Simulation summary

We ran HSE06 at r²SCAN's lattice on sulfur incorporated on the nitrogen sublattice in beta-Si3N4 (charge -3, C1 but nearly Cs symmetry, atom: the defect's S, with 2 Si and 1 N as neighbours) and found that its Einstein frequency along the stiffest axis (all other atoms fixed) is 411 1/cm.
We ran r²SCAN+rVV10 on the etch step (*Si)2(*SiCl)CCl + Cl2(g) → (*Si)2CCl2 + *SiCl2 (Cl2 breaking the C-Si dimer bond; C in place of the reacting Si atom) on Cl-Si(100) surface (2×1, 1 Cl on each dimer atom) (1.18 nm² surface cell) (remark: not checked against measurements) and found that its reactant adsorption energy (negative if bound) is -0.19 eV and its product energy minus the sum of the isolated reactant energies is -1.28 eV.
When a rearranged form of α-cristobalite SiO2(101) with NH2, after adsorbing 2.5 HCl per nm² (1.63 nm² cell) is calculated with r²SCAN+rVV10 (remark: the surface is metastable, as it has a lower form), the Ev of the slab's upper half relative to E_vac is -6.33 eV and the conduction band minimum of the slab's upper half relative to vacuum is -1.25 eV.
When tantalum incorporated on the aluminum sublattice in alpha-Al2O3 (space group R-3c, no. 167) (q = -3, S = 1/2, approximately C1 symmetry) is calculated with r²SCAN on HSE06 geometries (remark: this charge is never the stable one), the spin population summed over all Al atoms is 0.11 electrons, the spin population summed over all O atoms is 0.24 electrons and the spin population summed over all Ta atoms is 0.65 electrons.
We ran optB86b-vdW on r²SCAN geometries on bismuth incorporated on the nitrogen sublattice in TaN (space group P-62m, no. 189) (remark: not checked against measurements; may not be converged with the cell's size) and found that its solution energy of Bi relative to bulk Bi and N2 is 12.81 eV.
We ran r²SCAN on r²SCAN+rVV10 geometries on the reaction Se-Se + HF → Se-F + H-Se of one molecule with one Se-Se bond in amorphous As2Se3 network (single bond picked as typical, 2.37 Å, attacked Se with Se/As neighbour counts 1/1, leaving Se with Se/As counts 1/1, angle 90° to the bond) (remark: barely checked against measurements; a learned potential made the glass; other bonds change too; probably about 0.2 eV too low, to judge by coupled cluster on molecules) and found that its TS energy (relative to the isolated molecule and bare glass) is 1.79 eV and its barrier to reaction from the molecule's energetically most favourable state beside the bond is 1.97 eV.
We ran r²SCAN on r²SCAN+rVV10 geometries on a surface Hf atom (bonded to 6 O, and to O of the adsorbate; 1.6 Å below the adsorbate-free surface's top heavy atom) beside the adsorbed product of the step O-Sn(NMe2)3* + H2O → O-Sn(NMe2)2(OH)* + HNMe2 (earlier: Sn(NMe2)4 binds at O-H and loses NMe2 as HNMe2) on hydroxylated monoclinic HfO2(-111), with 2.3 terminal OH and 2.3 bridging OH per nm² (coverage 0.76 per nm²) (remark: the product may have lower forms) and found that its ground-state QTAIM charge of Hf is 2.68 e and its final-state partial charge on Hf from Bader analysis, including the charge of the core hole is 2.83 e.
We ran PBEsol on r²SCAN geometries on tantalum at an interstitial site in MoP (space group P-6m2, no. 187) (remark: not checked against measurements; it pushes an atom of Mo off its site) and found that its E_sol(Ta) vs. bulk Ta is 7.07 eV.
We ran optB88-vdW//rev-vdW-DF2 on N2H4 adsorbed on the Mo(110) surface precovered with 6.2 × 10^14 I atoms/cm² (surface cell area 1.12 nm²) (remark: the same calculation in rev-vdW-DF2 missed its lab check on clean surfaces) and found that its ΔE_ads (negative for stable adsorption) is -1.15 eV and its adsorption energy relative to that on the clean surface (positive = destabilized) is 0.56 eV.
When the reaction HF* → F* + H* on Al/Cu-terminated η2-CuAl(001) (axes b < c < a) is calculated with r²SCAN+rVV10//rev-vdW-DF2 (remark: the same calculation in rev-vdW-DF2 missed its lab check), the activation energy (Ea) relative to the adsorbed reactant state is 0.07 eV and the transition-state energy referenced to the vapour-phase reactant is -0.44 eV.
We ran r2SCAN meta-GGA on sphalerite-type GaN with Mg and W occupying 37.5% and 12.5% of the cation sublattice, respectively (no applied stress, one SQS realization with cell contents Ga24Mg18W6N48) (remark: not checked against measurements) and found that its ΔE relative to wurtzite is -29.8 meV per formula unit.
We ran HSE06 hybrid DFT on gallium incorporated on the hafnium sublattice complexed with nitrogen incorporated on the oxygen sublattice in ZrHfO4 (space group Pc, no. 7) (spin-1/2 center of approximate C1 symmetry in the +1 charge state, on the O site bonded to 2 Hf and 1 Zr (mean bond length 2.11 Å), polar o-phase, Hf and Zr ordered on alternate (001) planes) and found that its spin population summed over all Ga atoms is -0.01 electrons, its spin population summed over all Hf atoms is 0.01 electrons, its spin population summed over all N atoms is 0.80 electrons, its spin population summed over all O atoms is 0.20 electrons and its spin population summed over all Zr atoms is 0.00 electrons.